Simulation summary

SevenNet-l3i5 (machine-learned potential) predicts that IrZnH$_6$ [R$\bar{3}$, no. 148] (remark: doubtful: it relaxed to a cell whose proportions differ from the given one's by over 8%) has a formation energy from the elements of 0.14 eV/atom.

SevenNet-l3i5+D3(BJ) (machine-learned potential) gives BiOF [P3m1, no. 156] a formation energy from the elements of -1.65 eV/atom.

r2SCAN meta-GGA predicts that KBrF$_6$ [R$\bar{3}$m, no. 166] has a formation energy from the elements of -1.60 eV/atom.

PET-MAD-S 1.6 (machine-learned potential) predicts that VAl$_3$C$_2$P$_2$ [P$\bar{3}$m1, no. 164] has a formation energy from the elements of -0.24 eV/atom.

rev-vdW-DF2 predicts that Ga$_3$AsSeS$_2$ [Cm, no. 8] has a formation energy from the elements of -0.22 eV/atom.

r2SCAN-L predicts that SnHfS3Te [P3m1] (remark: doubtful: it includes the strain energy of another functional's geometry) has a formation energy from the elements of -0.98 eV/atom.

DFT (PBEsol) predicts that rhombohedral Zn2SnHfO6 [R3] has a formation energy from the elements of -2.16 eV/atom.

BEEF-vdW gives YAgGa [C2/m] a formation energy from the elements of -0.46 eV/atom.

MACE-MPA-0 (machine-learned potential) predicts that V$_2$HfC$_2$ [Immm, no. 71] has a formation energy from the elements of -0.68 eV/atom.

PET-OMat-S+D3(BJ) (machine-learned potential) gives stannite CdCu$_2$GeSe$_4$ [I$\bar{4}$2m, no. 121] a formation energy from the elements of -0.28 eV/atom.

DFT (PBEsol) gives In$_2$AuAgTe$_4$ [I$\bar{4}$, no. 82] a formation energy from the elements of -0.20 eV/atom.

MACE-MPA-0 (machine-learned potential) predicts that Ca3Mn2CoRu3P6 [F222] has a formation energy from the elements of -0.87 eV/atom.

r2SCAN meta-GGA predicts that Cd$_2$RbCsSbAs [Amm2, no. 38] has a formation energy from the elements of -0.53 eV/atom.

DFT (PBEsol) gives SrGeZnSb$_2$ [Cmc2$_1$, no. 36] a formation energy from the elements of -0.37 eV/atom.

r2SCAN meta-GGA predicts that Al$_2$Hf$_2$C [R$\bar{3}$m, no. 166] has a formation energy from the elements of -0.51 eV/atom.

DFT-LDA gives AlCuPt [Imma, no. 74] a formation energy from the elements of -0.49 eV/atom.

revTPSS gives PtMoTi$_2$ [P4/mmm, no. 123] a formation energy from the elements of -0.60 eV/atom.

r2SCAN meta-GGA gives Na4HgP2 [R-3m] a formation energy from the elements of -0.47 eV/atom.

HSE06 hybrid DFT gives PbZr$_2$C [P6$_3$/mmc, no. 194] a formation energy from the elements of -0.83 eV/atom.

PET-OMat-S (machine-learned potential) gives Al$_7$Co$_2$Mn$_2$ [C2/m, no. 12] a formation energy from the elements of -0.35 eV/atom.

DFT-LDA predicts that NiCo$_2$PtGe$_4$ [Pm, no. 6] has a formation energy from the elements of -0.40 eV/atom.

r2SCAN meta-GGA gives La$_3$NOS$_2$ [C2/m, no. 12] a formation energy from the elements of -2.70 eV/atom.

SevenNet-0 (machine-learned potential) predicts that Zn$_2$CaRb$_2$S$_4$ [C2/m, no. 12] has a formation energy from the elements of -1.26 eV/atom.

r2SCAN meta-GGA gives Rh$_6$MnTa [P4/mmm, no. 123] a formation energy from the elements of -0.43 eV/atom.

r2SCAN meta-GGA gives AlSc$_4$YN$_6$ [P2/m, no. 10] a formation energy from the elements of -1.93 eV/atom.

DFT (PBEsol) gives ZnGeP$_2$ [Aem2, no. 39] a formation energy from the elements of -0.18 eV/atom. In the lab, ZnGeP2 (I-42d) shows a formation enthalpy of -96.7 kJ/mol, or -0.251 eV/atom.

r2SCAN+D3(BJ) predicts that Sc$_6$SnTe$_{10}$ [R$\bar{3}$m, no. 166] has a formation energy from the elements of -1.26 eV/atom.

DFT (PBEsol) gives HgBeP [P63/mmc] a formation energy from the elements of 0.08 eV/atom.

DFT (PBEsol) gives NiRhSi$_3$Ge [P2$_1$/m, no. 11] a formation energy from the elements of -0.43 eV/atom.

PET-OMat-S (machine-learned potential) predicts that Mn$_3$Co$_5$ [Pmm2, no. 25] has a formation energy from the elements of 0.03 eV/atom.

BEEF-vdW predicts that Ni$_4$PtPd$_2$Fe [Pm, no. 6] (remark: doubtful: it includes the strain energy of another functional's geometry) has a formation energy from the elements of -0.02 eV/atom.

HSE06 hybrid DFT gives AlInAsSb [Pmmn, no. 59] (remark: doubtful: it includes the strain energy of another functional's geometry) a formation energy from the elements of 0.01 eV/atom.